Fe5Co in P-3m1, Zn substituting for Co, 12.5% Zn / PBEsol (remark: doubtful) / D(E) averaged from about 0.4 eV below to about 0.4 eV above E_F: 1.267 states/eV per atom / spin polarization around the Fermi energy: 2.83 % / total spin moment per cell: 7.254 μB / largest local magnetic moment (spin contribution): 1.358 μB
cubic Ba₂TiRuO₆ in Fm3̄m, no. 225 / r²SCAN (remark: doubtful: two programs disagree under PBEsol) / D(E) averaged from about 0.4 eV below to about 0.4 eV above E_F: 0.222 states/eV per atom / largest local magnetic moment (spin contribution): 1.248 μB